- isolated Ni adatom on Rh(111) under 1.5% biaxial tensile strain: RPBE (remark: not checked against measurements) lowest-barrier direction's hop activation energy 0.153 eV
- regular Al–O bond near the Al2SiO5/GaN(0001) interface, 1.4 Å into the amorphous Al2SiO5 from interface 1, the Ga face, (0001), of GaN against Al2SiO5, total charge 0, reaction: among the atoms of Al-O + HF, a step that breaks O-H, O-Al, O-Al, Al-F, Al-O and Al-F and forms O-H, Al-O, Al-F and Al-O: RPBE (remark: one path at one site in one model; a more direct path may be much lower; an end point may not be fully relaxed; more than one step, with one saddle converged; not checked against measurements) relative energy of the transition state (zero: separated neutral site and HF gas molecule) 2.08 eV
- Ge(110):Cl, reaction SiH4(g) + Cl* → SiH3* + HCl(g) (exchange with a surface group; the two bonds swap partners) at a surface Ge atom, slab model with a 1.36 nm² lateral cell: HSE06-D3(BJ)//r2SCAN+rVV10 (remark: not checked against measurements; includes the strain of a crowded layer) forward reaction barrier from the adsorbed state 2.57 eV, ETS relative to separated reactants 2.40 eV, overall energy barrier including desorption (largest rise from any state to a later one) 2.57 eV
- gas-phase reaction between WOCl4 and HF yielding the addition product W(OH)Cl4F: CCSD(T)//ωB97X-D3(BJ) (remark: not checked against measurements) 298 K reaction enthalpy 23.8 kJ mol⁻¹
- gaseous SiF3Br, name: bromotrifluorosilane: binary-encounter-Bethe (BEB) theory on G0W0 levels//ωB97X-D3(BJ) (remark: not checked against measurements) total ionisation cross section σ_ion for 200 eV electrons 7.73 Å², total ionisation cross section σ_ion for 500 eV electrons 4.85 Å², total ionisation cross section σ_ion for 1000 eV electrons 3.03 Å²
- gaseous SiHEt2, name: diethylhydridosilicon: G0W0@ωB97X-D3(BJ)//ωB97X-D3(BJ) (remark: not checked against measurements) binding energy of occupied level 1, counted from the highest, with levels of like energy grouped 7.8 eV, binding energy of occupied level 2, counted from the highest, with levels of like energy grouped 10.6 eV, binding energy of occupied level 3, counted from the highest, with levels of like energy grouped 11.1 eV, binding energy of occupied level 4, counted from the highest, with levels of like energy grouped 11.3 eV, binding energy of occupied level 5, counted from the highest, with levels of like energy grouped 12.7 eV, binding energy of occupied level 6, counted from the highest, with levels of like energy grouped 13.2 eV
- Nb atom inserted into amorphous WSi2, optimized from starting points in the largest free-volume pockets, avg. over sites: DFT (r2SCAN) (remark: a learned potential made the glass) Bader charge of Nb at the saddle point of the lowest-barrier hop 0.90 e, volume assigned to niobium by Bader partitioning at the transition state of the lowest-activation-energy hop 14.8 Å³, m_Nb at the transition state (TS) of the lowest-barrier hop 0 μB, minimum Nb–neighbour separation at the saddle point of the most facile hop 2.52 Å
- W2N (ditungsten nitride) in #141, Pd-on-W substitution (PdW): RPBE on r2SCAN geometries (remark: not checked against measurements; the host's order may not be its lowest) heat of solution of palladium (references: bulk Pd and bulk W) 0.23 eV
- (V_O + H) near the interface of amorphous SiO2 with overlying monoclinic HfO2(001), at a depth of 2.0 Å in amorphous SiO2 from interface 1: hybrid DFT (HSE06) (remark: one site in one model; shallow levels aren't counted; the passivant doesn't stay bonded at the defect; includes a wider rearrangement of the stack) q_stable at EF = E_VBM of monoclinic HfO2 3 e, stable charge with the Fermi level at the CBM of monoclinic HfO2 -1 e
- clean Si0.25Ge0.75(001)(2×1), band of the antisymmetric C-H stretch of CH3 bonded to Si (2 modes per cell) at the reacting site after the step SiH3CH3(g) → SiH2CH3* + H* (at the two atoms of one dimer (bare Si and bare Si)), computational cell 2.5 nm² in area: DFT (PBEsol) (remark: the product may have lower forms) intensity-weighted band center in the harmonic approximation 3040 cm-1
- amorphous phase of In-Ga-Zn-O with 3:2:1 cation stoichiometry, Zn atom (bonded to 4 O; 3.09 Å from the defect) at an O vacancy (charge +2; the missing O was bonded to 1 In, 1 Ga and 2 Zn; nearest metals Ga at 2.3 Å, Zn at 2.3 Å, Zn at 2.5 Å, In at 2.6 Å and Zn at 3.1 Å): DFT (r2SCAN) (remark: such values missed their lab check; a learned potential made the glass) C_Q(⁶⁷Zn) 28.2 MHz, asymmetry ηQ of the quadrupole coupling tensor 0.78
- a-InGaZnO4 terminated by OH at an areal density of 6.9 nm⁻², band of the O-H stretch of OH bonded to Ga (one mode per cell) at the reacting site after the step O-SiH3* + H2O → O-SiH2(OH)* + H2 (earlier: SiH3(NiPr2) binds at O-H and loses NiPr2 as HNiPr2), computational cell 1.2 nm² in area: DFT (PBEsol) (remark: not checked against measurements; one small patch, and a learned potential made the glass; the product may have lower forms) IR intensity per cell with the field normal to the surface 2.5 km/mol